Computed values

GGA-PBEsol gives orthorhombic RbKPdBr4 (rubidium potassium palladium bromide) in No. 47 (+3.38% shear strain between [001] and [100]) a lowest optical phonon at the zone centre (negative if imaginary) of 46.12 cm⁻¹. HSE gives PdPtZn10 in C2/m a lowest optical phonon at the zone centre (negative if imaginary) of 65.64 cm⁻¹. r²SCAN predicts that GaAl3AsSb3 in P3m1 has a lowest optical phonon at the zone centre (negative if imaginary) of 44.54 cm⁻¹. rigid-ion Morse (force field) gives γ-Mg2GeO4 (+1.5% uniaxial strain along [001]) a lowest optical phonon at the zone centre (negative if imaginary) of 191.3 cm⁻¹. PET-OMat-S (machine-learned potential) predicts that rhombohedral Hg2Cd3S4Se in No. 160 has a lowest optical phonon at the zone centre (negative if imaginary) of 22.60 cm⁻¹. HSE gives trigonal SrCu2Se2 (strontium copper selenide) in No. 164 a lowest optical phonon at the zone centre (negative if imaginary) of 50.84 cm⁻¹. r²SCAN gives MgHgSe2 in I-42d (-1% uniaxial strain along [001]) a lowest optical phonon at the zone centre (negative if imaginary) of 28.07 cm⁻¹. GGA-PBEsol predicts that Zr2CuAs4 in P-4m2 (+0.75% biaxial strain in the (001) plane) has a lowest optical phonon at the zone centre (negative if imaginary) of 86.09 cm⁻¹. SevenNet-0 (machine-learned potential) predicts that B2 RhIn (-3% biaxial strain in the (001) plane, other dimensions held) has a lowest optical phonon at the zone centre (negative if imaginary) of 173.4 cm⁻¹. r2SCAN+D3(BJ) gives CdSnO3 in P21/m (-2.25% uniaxial strain along [010]) a lowest optical phonon at the zone centre (negative if imaginary) of 55.83 cm⁻¹, a mean electronic relative permittivity of 3.961 and a long-wavelength refractive index (mean over directions) of 1.990. r2SCAN+D3(BJ) gives rhombohedral CdAt2 in No. 166 (at 1 GPa) a lowest optical phonon at the zone centre (negative if imaginary) of 41.52 cm⁻¹. GGA-PBEsol gives InSb-IV in No. 63 (+1.2% uniaxial strain along [100]) a lowest optical phonon at the zone centre (negative if imaginary) of 17.29 cm⁻¹.